gas-phase silylation IrCp(CO)2 + SiH4 → Ir(SiH3)(CO)2 + CpH by transition-state theory with Eckart tunneling on PBE0-D3(BJ)//ωB97X-D3(BJ) (remark: not checked against measurements; a lower saddle may exist) → log₁₀[k_∞(100 °C)/(cm³ molec⁻¹ s⁻¹)] -29.0, log₁₀[k_∞(200 °C)/(cm³ molec⁻¹ s⁻¹)] -25.8, log₁₀[k_∞(300 °C)/(cm³ molec⁻¹ s⁻¹)] -23.6, log₁₀[k_∞(400 °C)/(cm³ molec⁻¹ s⁻¹)] -22.0
TiBr4 + Si2H6 → TiHBr3 + SiH3SiH2Br (gas-phase ligand exchange) by transition-state theory with Eckart tunneling on PBE0-D3(BJ)//ωB97X-D3(BJ) (remark: not checked against measurements) → log₁₀[k_∞(100 °C)/(cm³ molec⁻¹ s⁻¹)] -28.1, log₁₀[k_∞(200 °C)/(cm³ molec⁻¹ s⁻¹)] -25.0, log₁₀[k_∞(300 °C)/(cm³ molec⁻¹ s⁻¹)] -23.0, log₁₀[k_∞(400 °C)/(cm³ molec⁻¹ s⁻¹)] -21.6
vapor-phase conversion of WF6 to W(N(CH3)2)F5 by protonolysis with HN(CH3)2 (byproduct HF) by transition-state theory with Eckart tunneling on CCSD(T)//ωB97X-D3(BJ) (remark: the same calculation in ωB97M-V missed its lab check on rates; its basis overbinds saddles with such heavy atoms, so the barrier is probably too low) → log₁₀[k_∞(100 °C)/(cm³ molec⁻¹ s⁻¹)] -25.0, log₁₀[k_∞(200 °C)/(cm³ molec⁻¹ s⁻¹)] -22.8, log₁₀[k_∞(300 °C)/(cm³ molec⁻¹ s⁻¹)] -21.3, log₁₀[k_∞(400 °C)/(cm³ molec⁻¹ s⁻¹)] -20.2
gas-phase reaction Ru(EtCp)2 + SiH(NH2)3 → RuH(EtCp) + Si(NH2)3(cyclo[C(CH2CH3)CHCHCHCH]), second reactant: a molecular model of a hydride on nitride; surface modeled: silicon nitride by transition-state theory with Eckart tunneling on r2SCAN-D4//ωB97X-D3(BJ) (remark: not checked against measurements; in ωB97M-V at 300 °C it's limited by the products' separation, so only an upper bound; another of the model's groups binds in the highest saddle, which may lie too low) → log₁₀[k_∞(100 °C)/(cm³ molec⁻¹ s⁻¹)] -56.7, log₁₀[k_∞(200 °C)/(cm³ molec⁻¹ s⁻¹)] -46.2, log₁₀[k_∞(300 °C)/(cm³ molec⁻¹ s⁻¹)] -39.3, log₁₀[k_∞(400 °C)/(cm³ molec⁻¹ s⁻¹)] -34.5
gas-phase silyl group transfer between GeH4 and SiH4 producing GeH3SiH3 and H2 by transition-state theory with Eckart tunneling on PBE0-D3(BJ)//ωB97X-D3(BJ) (remark: not checked against measurements) → log₁₀[k_∞(100 °C)/(cm³ molec⁻¹ s⁻¹)] -47.7, log₁₀[k_∞(200 °C)/(cm³ molec⁻¹ s⁻¹)] -40.3, log₁₀[k_∞(300 °C)/(cm³ molec⁻¹ s⁻¹)] -35.3, log₁₀[k_∞(400 °C)/(cm³ molec⁻¹ s⁻¹)] -31.6
gas-phase protolysis RuCp2 + HCl → RuCpCl + CpH by transition-state theory with Eckart tunneling on PBE0-D3(BJ)//ωB97X-D3(BJ) (remark: the same calculation in ωB97M-V missed its lab check on rates) → log₁₀[k_∞(100 °C)/(cm³ molec⁻¹ s⁻¹)] -33.0, log₁₀[k_∞(200 °C)/(cm³ molec⁻¹ s⁻¹)] -28.6, log₁₀[k_∞(300 °C)/(cm³ molec⁻¹ s⁻¹)] -25.7, log₁₀[k_∞(400 °C)/(cm³ molec⁻¹ s⁻¹)] -23.7
the gas-phase abstraction Ni(dmap)2 + H → Ni(CH3N(CH3)CHCH(CH3)O)(dmap) + H2, dmap: 1-dimethylamino-2-propoxide by transition-state theory with Eckart tunneling on PW6B95-D3(BJ)//ωB97X-D3(BJ) (remark: not checked against measurements; spin-contaminated) → log₁₀[k_∞(100 °C)/(cm³ molec⁻¹ s⁻¹)] -12.9, log₁₀[k_∞(200 °C)/(cm³ molec⁻¹ s⁻¹)] -12.4, log₁₀[k_∞(300 °C)/(cm³ molec⁻¹ s⁻¹)] -12.0, log₁₀[k_∞(400 °C)/(cm³ molec⁻¹ s⁻¹)] -11.7
reaction of SiHCl3 with CH3CH(CH3)OH to form SiHCl2OCH(CH3)2 and HCl in the gas phase by transition-state theory with Eckart tunneling on CCSD(T)//ωB97X-D3(BJ) (remark: the same calculation in ωB97M-V missed its lab check on rates) → log₁₀[k_∞(100 °C)/(cm³ molec⁻¹ s⁻¹)] -22.1, log₁₀[k_∞(200 °C)/(cm³ molec⁻¹ s⁻¹)] -20.7, log₁₀[k_∞(300 °C)/(cm³ molec⁻¹ s⁻¹)] -19.8, log₁₀[k_∞(400 °C)/(cm³ molec⁻¹ s⁻¹)] -19.2
the gas-phase protolysis Ga(CH3)3 + HCOOH → Ga(HCOO)(CH3)2 + CH4 by transition-state theory with Eckart tunneling on PW6B95-D3(BJ)//ωB97X-D3(BJ) (remark: the same calculation in ωB97M-V missed its lab check on rates; overstated, as the saddle lies below the reactants) → log₁₀[k_∞(100 °C)/(cm³ molec⁻¹ s⁻¹)] -12.3, log₁₀[k_∞(200 °C)/(cm³ molec⁻¹ s⁻¹)] -12.8, log₁₀[k_∞(300 °C)/(cm³ molec⁻¹ s⁻¹)] -13.0, log₁₀[k_∞(400 °C)/(cm³ molec⁻¹ s⁻¹)] -13.1
gas-phase reaction MoH2Cp2 + Si(NH2)3 → MoHCp2 + SiH(NH2)3, second reactant: a molecular model of a K centre, which is a threefold Si with an unpaired electron; surface modeled: silicon nitride by transition-state theory with Eckart tunneling on ωB97M-V//ωB97X-D3(BJ) (remark: not checked against measurements; overstated, as the saddle lies below the reactants) → log₁₀[k_∞(100 °C)/(cm³ molec⁻¹ s⁻¹)] -9.5, log₁₀[k_∞(200 °C)/(cm³ molec⁻¹ s⁻¹)] -9.6, log₁₀[k_∞(300 °C)/(cm³ molec⁻¹ s⁻¹)] -10.0, log₁₀[k_∞(400 °C)/(cm³ molec⁻¹ s⁻¹)] -10.7
reaction in which gaseous TaCl5 and Al(N(CH3)2)3 swap ligands to produce gaseous Ta(N(CH3)2)Cl4 and Al(N(CH3)2)2Cl by transition-state theory with Eckart tunneling on PBE0-D3(BJ)//ωB97X-D3(BJ) (remark: not checked against measurements; in ωB97M-V at 300 °C it's limited by collisions, so only an upper bound; a lower saddle may exist; overstated, as the saddle lies below the reactants; the pair may be trapped as a complex) → log₁₀[k_∞(100 °C)/(cm³ molec⁻¹ s⁻¹)] -9.7, log₁₀[k_∞(200 °C)/(cm³ molec⁻¹ s⁻¹)] -9.7, log₁₀[k_∞(300 °C)/(cm³ molec⁻¹ s⁻¹)] -10.1, log₁₀[k_∞(400 °C)/(cm³ molec⁻¹ s⁻¹)] -10.8
Ir(acac)(CO)2 + BH3 → IrH(CO)2 + BH2OC(CH3)(CHC(CH3)(O)) (ligand exchange, gas phase), acac: acetylacetonate by transition-state theory with Eckart tunneling on r2SCAN-D4//ωB97X-D3(BJ) (remark: not checked against measurements; overstated, as the saddle lies below the reactants) → log₁₀[k_∞(100 °C)/(cm³ molec⁻¹ s⁻¹)] -10.6, log₁₀[k_∞(200 °C)/(cm³ molec⁻¹ s⁻¹)] -11.2, log₁₀[k_∞(300 °C)/(cm³ molec⁻¹ s⁻¹)] -11.5, log₁₀[k_∞(400 °C)/(cm³ molec⁻¹ s⁻¹)] -11.7
oxidative addition reaction PtCl2(CO) + NH3 → PtH(NH2)Cl2(CO) in the gas phase by transition-state theory with Eckart tunneling on r2SCAN-D4//ωB97X-D3(BJ) (remark: the same calculation in ωB97M-V missed its lab check on rates; may be far slower at low pressure; the pair may be trapped as a complex) → log₁₀[k_∞(100 °C)/(cm³ molec⁻¹ s⁻¹)] -17.9, log₁₀[k_∞(200 °C)/(cm³ molec⁻¹ s⁻¹)] -17.0, log₁₀[k_∞(300 °C)/(cm³ molec⁻¹ s⁻¹)] -16.4, log₁₀[k_∞(400 °C)/(cm³ molec⁻¹ s⁻¹)] -15.9
the gas-phase abstraction AlH(CH3)2 + OH → AlH(CH2)(CH3) + H2O by transition-state theory with Eckart tunneling on PBE0-D3(BJ)//ωB97X-D3(BJ) (remark: in ωB97M-V at 300 °C it's limited by collisions, so only an upper bound; overstated, as the saddle lies below the reactants; the pair may be trapped as a complex) → log₁₀[k_∞(100 °C)/(cm³ molec⁻¹ s⁻¹)] -9.2, log₁₀[k_∞(200 °C)/(cm³ molec⁻¹ s⁻¹)] -9.2, log₁₀[k_∞(300 °C)/(cm³ molec⁻¹ s⁻¹)] -9.1, log₁₀[k_∞(400 °C)/(cm³ molec⁻¹ s⁻¹)] -9.1
Ga(C2H5)3 + Si2H6 → GaH(C2H5)2 + CH3CH2SiH2SiH3 (gas-phase ligand exchange) by transition-state theory with Eckart tunneling on r2SCAN-D4//ωB97X-D3(BJ) (remark: not checked against measurements) → log₁₀[k_∞(100 °C)/(cm³ molec⁻¹ s⁻¹)] -28.7, log₁₀[k_∞(200 °C)/(cm³ molec⁻¹ s⁻¹)] -25.8, log₁₀[k_∞(300 °C)/(cm³ molec⁻¹ s⁻¹)] -23.9, log₁₀[k_∞(400 °C)/(cm³ molec⁻¹ s⁻¹)] -22.6
vapor-phase GeH2 insertion into a bond of GeH4 producing GeH3GeH3 by transition-state theory with Eckart tunneling on PBE0-D3(BJ)//ωB97X-D3(BJ) (remark: the same calculation in ωB97M-V missed its lab check on rates; part of the path wasn't followed, so the barrier may be higher; overstated, as the saddle lies below the reactants; may be far slower at low pressure) → log₁₀[k_∞(100 °C)/(cm³ molec⁻¹ s⁻¹)] -9.4, log₁₀[k_∞(200 °C)/(cm³ molec⁻¹ s⁻¹)] -9.4, log₁₀[k_∞(300 °C)/(cm³ molec⁻¹ s⁻¹)] -9.4, log₁₀[k_∞(400 °C)/(cm³ molec⁻¹ s⁻¹)] -9.6
the gas-phase ligand exchange Hf(CH3O)4 + AlH3 → HfH(CH3O)3 + AlH2(CH3O) by transition-state theory with Eckart tunneling on r2SCAN-D4//ωB97X-D3(BJ) (remark: not checked against measurements; in ωB97M-V at 300 °C it's limited by the products' separation, so only an upper bound; overstated, as the saddle lies below the reactants; the pair may be trapped as a complex) → log₁₀[k_∞(100 °C)/(cm³ molec⁻¹ s⁻¹)] -11.1, log₁₀[k_∞(200 °C)/(cm³ molec⁻¹ s⁻¹)] -10.2, log₁₀[k_∞(300 °C)/(cm³ molec⁻¹ s⁻¹)] -9.8, log₁₀[k_∞(400 °C)/(cm³ molec⁻¹ s⁻¹)] -9.5
gas-phase reaction MoO2Br2 + Si(OCH3)(OSiH3)3 → MoO2(OSi(OSiH3)3)Br + CH3Br, second reactant: a molecular model of a methoxy group; surface modeled: silica by transition-state theory with Eckart tunneling on ωB97M-V//ωB97X-D3(BJ) (remark: not checked against measurements) → log₁₀[k_∞(100 °C)/(cm³ molec⁻¹ s⁻¹)] -44.4, log₁₀[k_∞(200 °C)/(cm³ molec⁻¹ s⁻¹)] -38.7, log₁₀[k_∞(300 °C)/(cm³ molec⁻¹ s⁻¹)] -34.9, log₁₀[k_∞(400 °C)/(cm³ molec⁻¹ s⁻¹)] -32.1
RhCl(CO)2 + SiH2Cl2 → RhH(CO)2 + SiHCl3 (gas-phase ligand exchange) by transition-state theory with Eckart tunneling on ωB97M-V//ωB97X-D3(BJ) (remark: not checked against measurements; overstated, as the saddle lies below the reactants) → log₁₀[k_∞(100 °C)/(cm³ molec⁻¹ s⁻¹)] -9.6, log₁₀[k_∞(200 °C)/(cm³ molec⁻¹ s⁻¹)] -9.9, log₁₀[k_∞(300 °C)/(cm³ molec⁻¹ s⁻¹)] -10.6, log₁₀[k_∞(400 °C)/(cm³ molec⁻¹ s⁻¹)] -11.2
gas-phase ligand exchange Ru(Me-amd)2(CO)2 + SiH2Cl2 → Ru(Me-amd)Cl(CO)2 + SiH2ClN(C(CH3)(NCH3))(CH3), Me-amd: N,N'-dimethylacetamidinate by transition-state theory with Eckart tunneling on r2SCAN-D4//ωB97X-D3(BJ) (remark: not checked against measurements; overstated, as the saddle lies below the reactants) → log₁₀[k_∞(100 °C)/(cm³ molec⁻¹ s⁻¹)] -19.6, log₁₀[k_∞(200 °C)/(cm³ molec⁻¹ s⁻¹)] -18.9, log₁₀[k_∞(300 °C)/(cm³ molec⁻¹ s⁻¹)] -18.5, log₁₀[k_∞(400 °C)/(cm³ molec⁻¹ s⁻¹)] -18.1
gas-phase insertion MoH2Cp2 + SiCl2 → MoH(SiHCl2)Cp2 by transition-state theory with Eckart tunneling on ωB97M-V//ωB97X-D3(BJ) (remark: this method missed its lab check on rates; part of the path wasn't followed, so the barrier may be higher; may be far slower at low pressure) → log₁₀[k_∞(100 °C)/(cm³ molec⁻¹ s⁻¹)] -18.1, log₁₀[k_∞(200 °C)/(cm³ molec⁻¹ s⁻¹)] -17.4, log₁₀[k_∞(300 °C)/(cm³ molec⁻¹ s⁻¹)] -16.9, log₁₀[k_∞(400 °C)/(cm³ molec⁻¹ s⁻¹)] -16.6
gas-phase silylation SiH2Cl2 + SiH2Cl2 → SiHCl2SiHCl2 + H2 by transition-state theory with Eckart tunneling on PW6B95-D3(BJ)//ωB97X-D3(BJ) (remark: not checked against measurements) → log₁₀[k_∞(100 °C)/(cm³ molec⁻¹ s⁻¹)] -50.7, log₁₀[k_∞(200 °C)/(cm³ molec⁻¹ s⁻¹)] -43.1, log₁₀[k_∞(300 °C)/(cm³ molec⁻¹ s⁻¹)] -38.1, log₁₀[k_∞(400 °C)/(cm³ molec⁻¹ s⁻¹)] -34.5
the gas-phase oxidative addition IrCl(CO)3 + SiH4 → IrH(SiH3)Cl(CO)3 by transition-state theory with Eckart tunneling on PW6B95-D3(BJ)//ωB97X-D3(BJ) (remark: the same calculation in ωB97M-V missed its lab check on rates; may be far slower at low pressure) → log₁₀[k_∞(100 °C)/(cm³ molec⁻¹ s⁻¹)] -15.8, log₁₀[k_∞(200 °C)/(cm³ molec⁻¹ s⁻¹)] -15.2, log₁₀[k_∞(300 °C)/(cm³ molec⁻¹ s⁻¹)] -14.8, log₁₀[k_∞(400 °C)/(cm³ molec⁻¹ s⁻¹)] -14.4
gas-phase silyl group transfer between CrO2Cl2 and SiH4 producing CrO2(SiH3)Cl and HCl by transition-state theory with Eckart tunneling on PW6B95-D3(BJ)//ωB97X-D3(BJ) (remark: not checked against measurements; a lower saddle may exist) → log₁₀[k_∞(100 °C)/(cm³ molec⁻¹ s⁻¹)] -34.9, log₁₀[k_∞(200 °C)/(cm³ molec⁻¹ s⁻¹)] -30.3, log₁₀[k_∞(300 °C)/(cm³ molec⁻¹ s⁻¹)] -27.2, log₁₀[k_∞(400 °C)/(cm³ molec⁻¹ s⁻¹)] -25.0
the gas-phase reaction HF + SiH(OSiH3)3 → H2 + SiF(OSiH3)3, second reactant: a molecular model of a hydride; surface modeled: silica by transition-state theory with Eckart tunneling on PBE0-D3(BJ)//ωB97X-D3(BJ) (remark: not checked against measurements) → log₁₀[k_∞(100 °C)/(cm³ molec⁻¹ s⁻¹)] -28.6, log₁₀[k_∞(200 °C)/(cm³ molec⁻¹ s⁻¹)] -25.3, log₁₀[k_∞(300 °C)/(cm³ molec⁻¹ s⁻¹)] -23.1, log₁₀[k_∞(400 °C)/(cm³ molec⁻¹ s⁻¹)] -21.5
homogeneous gas reaction GeCl4 + SiCl3 → GeCl3 + SiCl4 (abstraction route) by transition-state theory with Eckart tunneling on ωB97M-V//ωB97X-D3(BJ) → log₁₀[k_∞(100 °C)/(cm³ molec⁻¹ s⁻¹)] -17.8, log₁₀[k_∞(200 °C)/(cm³ molec⁻¹ s⁻¹)] -17.0, log₁₀[k_∞(300 °C)/(cm³ molec⁻¹ s⁻¹)] -16.5, log₁₀[k_∞(400 °C)/(cm³ molec⁻¹ s⁻¹)] -16.1
gas-phase protolysis Mo(CH2CHCH2)Cp(CO)2 + HCOOH → Mo(CH2CHCH2)(HCOO)(CO)2 + CpH by transition-state theory with Eckart tunneling on ωB97M-V//ωB97X-D3(BJ) (remark: this method missed its lab check on rates; part of the path wasn't followed, so the barrier may be higher) → log₁₀[k_∞(100 °C)/(cm³ molec⁻¹ s⁻¹)] -36.6, log₁₀[k_∞(200 °C)/(cm³ molec⁻¹ s⁻¹)] -32.1, log₁₀[k_∞(300 °C)/(cm³ molec⁻¹ s⁻¹)] -29.1, log₁₀[k_∞(400 °C)/(cm³ molec⁻¹ s⁻¹)] -26.9
gas-phase reaction Al(CH3CH(CH3)O)(CH3)2 + SiH3OH → Al(CH3CH(CH3)O)(OSiH3)(CH3) + CH4, second reactant: a molecular model of a lone silanol, in its smallest model; surface modeled: silica by transition-state theory with Eckart tunneling on ωB97M-V//ωB97X-D3(BJ) (remark: not checked against measurements; overstated, as the saddle lies below the reactants) → log₁₀[k_∞(100 °C)/(cm³ molec⁻¹ s⁻¹)] -13.7, log₁₀[k_∞(200 °C)/(cm³ molec⁻¹ s⁻¹)] -14.2, log₁₀[k_∞(300 °C)/(cm³ molec⁻¹ s⁻¹)] -14.4, log₁₀[k_∞(400 °C)/(cm³ molec⁻¹ s⁻¹)] -14.6
SiF4 + Al(C2H5)3 → SiF3CH2CH3 + Al(C2H5)2F (gas-phase ligand exchange) by transition-state theory with Eckart tunneling on r2SCAN-D4//ωB97X-D3(BJ) (remark: not checked against measurements) → log₁₀[k_∞(100 °C)/(cm³ molec⁻¹ s⁻¹)] -19.1, log₁₀[k_∞(200 °C)/(cm³ molec⁻¹ s⁻¹)] -18.3, log₁₀[k_∞(300 °C)/(cm³ molec⁻¹ s⁻¹)] -17.7, log₁₀[k_∞(400 °C)/(cm³ molec⁻¹ s⁻¹)] -17.3
MoF6 + SiH2I2 → MoF5I + SiH2FI (gas-phase ligand exchange) by transition-state theory with Eckart tunneling on PW6B95-D3(BJ)//ωB97X-D3(BJ) (remark: not checked against measurements) → log₁₀[k_∞(100 °C)/(cm³ molec⁻¹ s⁻¹)] -26.2, log₁₀[k_∞(200 °C)/(cm³ molec⁻¹ s⁻¹)] -23.8, log₁₀[k_∞(300 °C)/(cm³ molec⁻¹ s⁻¹)] -22.2, log₁₀[k_∞(400 °C)/(cm³ molec⁻¹ s⁻¹)] -21.1
oxidative addition reaction RhCl(PF3) + H2O → RhH(OH)Cl(PF3) in the gas phase by transition-state theory with Eckart tunneling on r2SCAN-D4//ωB97X-D3(BJ) (remark: the same calculation in ωB97M-V missed its lab check on rates; needs a change of spin, so may be far slower; may be far slower at low pressure) → singlet-channel log₁₀[k_∞(100 °C)/(cm³ molecule⁻¹ s⁻¹)] -11.5, singlet-channel log₁₀[k_∞(200 °C)/(cm³ molecule⁻¹ s⁻¹)] -11.9, singlet-channel log₁₀[k_∞(300 °C)/(cm³ molecule⁻¹ s⁻¹)] -12.2, singlet-channel log₁₀[k_∞(400 °C)/(cm³ molecule⁻¹ s⁻¹)] -12.3
gas-phase protolysis Rh(Me-amd)(CO)2 + HCOOH → Rh(HCOO)(CO)2 + HMe-amd, HMe-amd: N,N'-dimethylacetamidine, Me-amd: N,N'-dimethylacetamidinate by transition-state theory with Eckart tunneling on PBE0-D3(BJ)//ωB97X-D3(BJ) (remark: the same calculation in ωB97M-V missed its lab check on rates; overstated, as the saddle lies below the reactants) → log₁₀[k_∞(100 °C)/(cm³ molec⁻¹ s⁻¹)] -16.4, log₁₀[k_∞(200 °C)/(cm³ molec⁻¹ s⁻¹)] -16.2, log₁₀[k_∞(300 °C)/(cm³ molec⁻¹ s⁻¹)] -16.1, log₁₀[k_∞(400 °C)/(cm³ molec⁻¹ s⁻¹)] -16.0